Computed values

cubic diamond (carbon), As–N complex (As$_\text{C}$–N$_\text{C}$), lowest-energy structure taken separately for each charge
functional: r²SCAN
remark: the pair may not be bound
relaxation volume in charge state +2 with the Fermi level at the valence band maximum: 11.1 Å³
V$_{rel}$ (q = +2, E$_{F}$ = CBM): 12.7 Å³
∂E^f/∂ε$_{biax}$, (001) plane, tensile ε > 0, q = +2, E$_{F}$ = VBM: -556 meV/%
lowest slope of formation energy vs. tensile strain among defect orientations, uniaxial stress along [110], charge +2, Fermi level at the valence band maximum: -285 meV/%
maximum strain derivative of the defect formation energy over orientations, uniaxial tension along [110], charge state +2, Fermi level at the VBM: -263 meV/%

pristine Ru(0001) compared to a-Al$_{2}$O$_{3}$ with a surface OH density of 7.2 per nm², initial uptake of tricarbonyl(2,3-dimethylbutadiene)ruthenium with no inhibitor, precursor partial pressure 10 Pa
functional: transition-state theory on r²SCAN+rVV10 (no better than guessing on published processes)
remark: this method missed its lab check on sticking probabilities; first steps on ideal surfaces, not a film's selectivity; one patch of a glass that a learned potential made; the limits are for a further step that takes 1 s or no time; the slab has a lower form; this approach missed its lab check on selectivity; uptake on Ru(0001) may be too high
lower limit of the common logarithm of the Ru(0001)-to-Al$_{2}$O$_{3}$ uptake-rate ratio at 150 °C: 9.6
lower limit of the common logarithm of the Ru(0001)-to-Al$_{2}$O$_{3}$ uptake-rate ratio at 250 °C: 8.8
lower limit of the common logarithm of the Ru(0001)-to-Al$_{2}$O$_{3}$ uptake-rate ratio at 350 °C: 8.3
orders of magnitude by which uptake on Ru(0001) is faster than on Al$_{2}$O$_{3}$ at 150 °C, upper limit: 13.4
orders of magnitude by which uptake on Ru(0001) is faster than on Al$_{2}$O$_{3}$ at 250 °C, upper limit: 11.9
orders of magnitude by which uptake on Ru(0001) is faster than on Al$_{2}$O$_{3}$ at 350 °C, upper limit: 10.9

a free-standing (0001) film of 4 cation layers cut from hexagonal (P-3m1) La2O3, indexed on a 3.9 × 3.9 × 6.1 Å cell, at +2% biaxial strain, bare
functional: r²SCAN+rVV10
remark: not checked against measurements
avg. bond length of surface O (CN = 3): 2.38 Å
average Bader charge of 3-fold coordinated surface O: -1.38 e

vanadium trialuminide in I4/mmm, Al–V vacancy pair, Al3Ti-type structure
functional: RPBE
remark: the same calculation in r2SCAN missed its lab check on diffusion in compounds; a lower path may exist; uses lower magnetic states in which it wasn't relaxed
migration barrier in the basal plane: 1.91 eV
Q⊥c (formation plus migration), stoichiometric crystal at 300 °C: 4.50 eV
migration barrier along c: 2.61 eV
Q∥c (formation plus migration), stoichiometric crystal at 300 °C: 5.20 eV
activation energy for c-axis migration, measured from the lowest-lying metastable configuration on the path: 2.48 eV

gas-phase reaction Si(NEt2)4 + NH3 → Si(NH2)(NEt2)3 + HNEt2
functional: transition-state theory on ωB97M(2)//PBE0-D3(BJ)
remark: not checked against measurements; the barrier from the reactants' complex may be much higher
base-10 logarithm of the per-molecule reaction rate in s⁻¹ at 200 °C and p(co-reactant) = 100 Pa: -18.8
base-10 logarithm of the per-molecule reaction rate in s⁻¹ at 300 °C and p(co-reactant) = 100 Pa: -15.2
base-10 logarithm of the per-molecule reaction rate in s⁻¹ at 400 °C and p(co-reactant) = 100 Pa: -12.6

clean (110) surface of tungsten, MoCl5 adsorbed on a full inhibitor layer of butanoic acid (bound by nPrCOOH → C4H7O* + O* + ½ H2; 4.0 per nm²), less one molecule per cell,, 1.48 nm² supercell
functional: r²SCAN+rVV10
nearest-neighbor distance from the molecule's Cl to surface W: 2.56 Å
smallest separation between an Mo atom of the molecule and an O atom of an inhibitor: 2.14 Å
vertical position of the precursor's Mo atom relative to the topmost non-hydrogen atom of the unperturbed layer, positive above: -2.6 Å
net charge of the adsorbed molecule by Bader charge analysis: -1.22 e

gaseous c-C3F6O, name: hexafluoropropylene oxide
functional: B2GP-PLYP-D3(BJ)//ωB97X-D3(BJ)
remark: not checked against measurements
adiabatic ionization energy (rearranged cation): 10.61 eV
adiabatic electron affinity (anion optimises to a rearranged structure): 1.89 eV
vertical detachment energy of the rearranged negative ion: 5.02 eV

Ge(110):Cl, reaction P(SiH3)3(g) + Cl* → P(SiH3)2* + SiH3Cl(g) (exchange with a surface group; the two bonds swap partners) at a surface Ge atom, 1.36 nm² surface cell
functional: RPBE//r²SCAN+rVV10
remark: not checked against measurements; includes a rearrangement after desorption; includes the strain of a crowded layer
E$_{des}$ of the gaseous product: -3.07 eV

gas-phase reaction As(OEt)3 → As(OEt)2 + OEt
functional: PBE0-D3(BJ)
remark: not checked against measurements
bond dissociation enthalpy at 298 K: 304.8 kJ/mol
reaction entropy change at 298 K, 1 bar: 199 J/(mol K)

Ti at the Σ3 (112)[1-10] symmetric tilt grain boundary in fcc Cu, one solute atom per 0.63 nm²
functional: r²SCAN
remark: only its sign was checked against measurements
solute-induced change in the work of separation per solute atom in the Rice-Wang model, lowest-energy site on either fracture surface (negative = embrittling): 0.10 eV
change in work of separation per unit area (solute at its most stable site on either fracture surface): 0.03 J/m^2

Hf$_{0.5}$Zr$_{0.5}$O$_{2}$ in the tetragonal P42/nmc phase with 6.25% titanium substitution on the cation sublattice, polar-phase (001) in-plane lattice, ε$_{∥}$ = -2%, this phase in its lowest-energy epitaxial orientation, single quasirandom Hf$_{15}$Zr$_{15}$Ti$_{2}$O$_{64}$ supercell
functional: r²SCAN+rVV10
effective CN of O: 3.3
average first-shell bond length of O: 2.117 Å

free-standing 2H-WS$_{2}$ monolayer with an adsorbed Zr atom
functional: rev-vdW-DF2
remark: the same atoms are lower as another defect; such values missed their lab check
ε(+/0) − E$_{v}$: 1.00 eV
E$_{c}$ − ε(+/0): 0.86 eV
CTL (+1/0) w.r.t. vacuum: -4.93 eV
ε(0/-) − E$_{v}$: 2.06 eV
E$_{c}$ − ε(0/-): -0.19 eV
CTL (0/-1) w.r.t. vacuum: -3.87 eV

amorphous Al$_{2}$O$_{3}$ with a surface OH density of 7.2 nm⁻², Si atom (in Cl2HSi; bonded to H and 2 Cl, and to O of the surface) of reacted SiHCl3 (split into Cl2H2OSi (with OH from the slab, with no bond to the surface) and Cl (on Al)), θ = 0.90 nm⁻²
functional: HSE06 ΔSCF on r²SCAN+rVV10 geometries
remark: its lab check passed, but had no case like this; one small patch, and a learned potential made the glass; the surface is metastable, as it has a lower form; other products may be lower
Si 2p3/2 binding energy (referenced to the vacuum level of the adsorbate-free surface, calibrated to one measured line): 108.08 eV

amorphous In-Ga-Zn oxide (In:Ga:Zn = 2:1:3), O atom (bonded to 1 Ga and 2 Zn; 2.78 Å from the defect) at an O vacancy (charge +2; the missing O was bonded to 2 In, 1 Ga and 1 Zn; nearest metals In at 2.4 Å, In at 2.5 Å, Zn at 2.6 Å, Ga at 2.8 Å and Zn at 2.9 Å)
functional: HSE06 on r²SCAN geometries
remark: such values missed their lab check; a learned potential made the glass
¹⁷O quadrupolar coupling constant C_Q: 4.83 MHz

iodine abstraction from adsorbed Al(N(CH$_{3}$)$_{2}$)3I by the aluminum-terminated (110) face of gamma-TiAl to leave Al(N(CH$_{3}$)$_{2}$)3 and I on the surface
functional: optB88-vdW//rev-vdW-DF2
remark: the same calculation in rev-vdW-DF2 missed its lab check
intrinsic activation energy of the surface step, from the adsorbed reactant: 0.85 eV

non-crystalline In–Ga–Zn oxide with [In]:[Ga]:[Zn] = 4:2:3, O atom (bonded to 2 In and 1 Ga; 2.92 Å from the defect) at an O vacancy holding one H (charge +1; as H on metal; the missing O was bonded to 1 In, 1 Ga and 1 Zn; nearest metals Ga at 1.8 Å, In at 2.1 Å, Zn at 2.4 Å, In at 3.2 Å and Zn at 3.3 Å)
functional: HSE06 on r²SCAN geometries
remark: such values missed their lab check; a learned potential made the glass
¹⁷O quadrupolar coupling constant C_Q: 4.68 MHz

amorphous InGaZnO$_{4}$ with a low mass density of 5.53 g cm⁻³, O atom (bonded to 1 In, 2 Ga and 1 Zn; 3.19 Å from the defect) at an O vacancy holding one H (charge -1; as H on metal; the missing O was bonded to 1 Ga and 3 Zn; nearest metals Zn at 2.0 Å, Ga at 2.2 Å, Zn at 2.5 Å, Zn at 2.5 Å and Zn at 2.7 Å)
functional: LAK on r²SCAN geometries
remark: such values missed their lab check; a learned potential made the glass; it may ionize in a larger cell; metals trap two of the electrons, and in HSE06 such forms are almost never as stable as charge +1
¹⁷O quadrupolar coupling constant C_Q: -2.02 MHz

monoclinic ZrO2 in P21/c, Ag on Zr's site, in its lowest form at each charge
functional: DD-r²SCAN
remark: the supercell may bias an open shell's anisotropy; not checked against measurements
lowest eigenvalue of the elastic dipole tensor in charge state -2, with the Fermi level at the VBM (positive for lattice expansion): 2.5 eV
middle eigenvalue of the elastic dipole tensor, charge state -2, E$_{F}$ at the valence band maximum (positive for lattice expansion): 9.7 eV
maximum eigenvalue of the elastic dipole tensor P$_{ij}$ for q = -2 and E$_{F}$ = E$_{VBM}$ (positive = expansive): 15.2 eV

rock-salt magnesium oxide, Ce dopant on a Mg site, chemical potentials referenced to the elemental phases
functional: r²SCAN with HSE06 band edges
remark: an unsure finite-size correction; not checked against measurements
ΔH$_{f}$ (E$_{F}$ = E$_{VBM}$ + E$_{g}$/2): 1.60 eV
favored charge state for the Fermi level at the gap center: 2 e

P-4m2 Si$_{3}$Ge with 3.8×10²⁰ Al atoms/cm³ occupying 3.12% of the Ge positions, ordered alloy, periodically repeated neutral dopants, lattice constants fixed at the undoped r2SCAN values, no SOC
functional: HSE06 on r²SCAN geometries
remark: not checked against measurements
free holes per dopant: 1
calculated band gap E$_{g}$ of the undoped host: 0.905 eV

the gas-phase dissociative electron attachment e⁻ + GeCl3(OAc) → GeCl3 + OAc⁻
functional: r²SCAN-D4//ωB97X-D3(BJ)
remark: not checked against measurements
minimum energy thermochemically required for the reaction at 0 K: 0.45 eV

CrB-type yttrium monosilicide, r2SCAN cell and atomic positions, with b > a > c
functional: PBEsol + Boltzmann transport with a constant relaxation time
remark: the same calculation in r2SCAN missed its lab check on Hall coefficients for a constant mean free path; so anisotropic that a polycrystal's value can lie far from the mean
295 K ordinary Hall coeff. (low field, B along a, − for electrons, + for holes): 0.884 ×10⁻¹⁰ m³/C
weak-field ordinary Hall coefficient at 295 K with the magnetic field along the b axis: 6.20 ×10⁻¹⁰ m³/C
low-field ordinary Hall coeff. (295 K, B ∥ c, n-type negative): 4.33 ×10⁻¹⁰ m³/C
orientation-averaged normal Hall coefficient at 295 K (low field, negative for n-type conduction): 3.81 ×10⁻¹⁰ m³/C

two-Al-backed O dangling-bond trap near the amorphous Al$_{2}$O$_{3}$/single-layer MoS$_{2}$ interface, depth in a-Al$_{2}$O$_{3}$ = 1.2 Å, relative to interface 1
functional: HSE06+D3(BJ)
remark: one site in one model; a metastable level; this method missed its lab check
trap level E$_{t}$(0/-1) measured from E$_{V}$ of the MoS$_{2}$ monolayer: 0.31 eV

amorphous indium zinc oxide with an atomic In:Zn ratio of 1:3, Zn atom (bonded to 4 O; 2.91 Å from the defect) at interstitial H (charge -1; as a hydroxyl; nearest metals Zn at 2.6 Å, In at 2.7 Å, In at 2.8 Å, Zn at 2.9 Å and Zn at 2.9 Å)
functional: r²SCAN
remark: not checked against measurements; a learned potential made the glass; it may ionize in a larger cell; metals trap two of the electrons, and in HSE06 such forms are almost never as stable as charge +1; without the cell's charged background, about 0.2 eV higher per unit of positive charge; with the core hole its sign may differ
initial-state chemical shift of the Zn 1s binding energy from its mean in the defect-free film: -0.25 eV
initial-state chemical shift of the Zn 1s XPS binding energy from the same atom's defect-free value: -0.26 eV

the gas-phase reaction MoO2I2 → MoOI2 + O
functional: RPBE//PBE0-D3(BJ)
remark: not checked against measurements
heat of reaction, ΔH, at 298 K: 618.8 kJ/mol

gas-phase reaction Hf(CH3)2Cp2 + Si(OH)(NH2)3 → Hf(OSi(NH2)3)(CH3)Cp2 + CH4, second reactant: a molecular model of a silanol on nitride; surface modeled: silicon nitride
functional: ωB97M-V//ωB97X-D3(BJ)
remark: not checked against measurements
298 K activation enthalpy for the singlet channel measured from the separated-reactant asymptote: 9.0 kJ/mol

the reaction Ir(CH2CHCH2)(CO)3* → Ir(CO)3* + CH2CHCH2* on Ir(111)
functional: harmonic transition-state theory on optB88-vdW//rev-vdW-DF2
remark: the same calculation in rev-vdW-DF2 missed its lab check on barriers; a bond is so stretched that an adsorbate may be little more than its pieces; a ligand is bound by another atom than usual; it probably has a faster way to split
log10 k$_{fwd}$ (s⁻¹) at 200 °C: 5.8
log10 k$_{fwd}$ (s⁻¹) at 300 °C: 6.9
log10 k$_{fwd}$ (s⁻¹) at 400 °C: 7.6

gaseous InMe2(CH2SiMe3), name: dimethyl(trimethylsilylmethyl)indium
functional: PBE0-D3(BJ)//ωB97X-D3(BJ)
remark: not checked against measurements
IP_vert: 8.29 eV
adiabatic IP: 7.52 eV
adiabatic electron affinity: 0.43 eV
anion vertical detachment energy: 1.12 eV

near-interfacial V_O defect with one Cl atom added, a-HfO$_{2}$ on a-In$_{2}$O$_{3}$, depth in a-In$_{2}$O$_{3}$ = 1.3 Å, relative to interface 1
functional: HSE06
remark: one site in one model; a nearby site is lower; a lower state of another sort isn't counted; a lower structure may be missing; not checked against measurements
E$_{reaction}$ (passivation, Cl$_{2}$ reservoir) at E$_{F}$ = E$_{midgap}$ of amorphous In$_{2}$O$_{3}$, negative for exothermic: 1.25 eV
E$_{reaction}$ (passivation by HCl, −1/2 H$_{2}$) at E$_{F}$ = E$_{midgap}$ of a-In$_{2}$O$_{3}$, negative for exothermic: 2.23 eV

H/Si$_{0.5}$Ge$_{0.5}$(100)-(2×1) with two H per dimer (one on each atom), band of the bend of GeH bonded to two Ge and Si (2 modes per cell) at the reacting site before the step Si-H* + Hf(NMe2)4 → Si-Hf(NMe2)3* + HNMe2, cell area 1.2 nm²
functional: r²SCAN+rVV10
remark: one random arrangement of the alloy
lower end of the band's harmonic frequency range: 556 cm⁻¹
highest harmonic frequency in the band: 561 cm⁻¹

gas-phase reaction ReCl(CO)5 → Re(CO)5 + Cl
functional: PBE0-D3(BJ)
r(Re-Cl), leaving ligand, reactant geometry: 2.458 Å
total Mayer-Wiberg bond order to the leaving ligand: 0.41
relaxed stretching force constant of the bond being broken: 176 N/m
q$_{Bader}$(LG), reactant (LG = leaving group): -0.62 e
D$_{e}$ to unrelaxed fragments: 358 kJ/mol

excess La atom dissolved in methylated organosilicate (SiCOH), one –CH3 per Si, q = +1, mean over supercells
functional: r²SCAN
remark: not checked against measurements; the glass is a bond-switching model; charge or spin leaves the guest in some cells; a saddle is unconfirmed; a lower path may be missing
migration energy barrier to a distance of 10 Å, referenced to the lowest site: 3.77 eV